| formula | system | method | remark | quadrupole coupling C_Q of ⁷¹Ga [MHz] | field-gradient asymmetry η |
|---|---|---|---|---|---|
| InGaZnO4 (amorphous, quench rate = 270 K/ps) | Ga atom (bonded to 4 O; 3.04 Å from the defect) at an O vacancy holding one H (charge -1; as H on metal; the missing O was bonded to 2 In and 1 Ga; nearest metals In at 1.8 Å, Ga at 2.1 Å, In at 2.4 Å, In at 3.5 Å and Ga at 3.5 Å) | r²SCAN | such values missed their lab check; a learned potential made the glass; it may ionize in a larger cell; metals trap two of the electrons, and in HSE06 such forms are almost never as stable as charge +1; the sign means little, as η is near 1 | -15.1 | 0.92 |